Computed values

* CaCoGa4 [Pmma]: r²SCAN near-Fermi-level density of states (DOS, window half-width ≈ 0.4 eV) 0.315 states/eV per atom
* orthorhombic ordered AlP0.75As0.25 [Pmm2], Pb_Al center (next to 4 P), 1 of 16 replaced: r2SCAN+rVV10 net spin magnetisation per cell 0.958 μ_B, maximum local spin moment 0.112 μ_B
* tetragonal Ba2Rh3IrSn4 [P-4m2]: GAM near-Fermi-level density of states (DOS, window half-width ≈ 0.4 eV) 0.638 states/eV per atom
* BaPt2AsSb [P21/m]: r²SCAN calculated band gap 0.00 eV
* orthorhombic ordered Rb0.5K0.5C [Pnma], (010)-oriented surface, film thickness 11.4 Å: r²SCAN surface formation energy 0.28 J/m²
* tetragonal TiMoCu [P4/nmm]: r²SCAN E_f -0.17 eV/atom
* rhombohedral AgCu3Al3 [R3m], (11-20)-oriented surface, film thickness 6.9 Å: GGA-PBEsol work function 4.26 eV
* monoclinic PtS2Cl2 [C2/m], 2D form, 3 monolayers: HSE06+D3 mean distance to the closest neighbouring atom 2.213 Å, vertical distance between the top and bottom atoms 18.20 Å, average spacing between neighboring layers 6.897 Å
* rhombohedral GeAs2Te4 [R-3m], 2D form, 1 monolayer: rVV10 calculated band gap 0.58 eV
* cubic RuPdGa2 [Fm-3m], (110)-oriented surface, film thickness 4.3 Å: r²SCAN mean distance to the closest neighbouring atom 2.589 Å, extent of the slab's atomic coordinates along the surface normal 2.358 Å, shortest nearest-neighbor distance 2.549 Å
* TiNb2Mo4Al [R-3m], (10-10) surface, 3.9 Å film: GGA-PBEsol work function 3.96 eV
* rhombohedral KNa2Au3P2 [R-3m]: SG4 E_f -0.37 eV/atom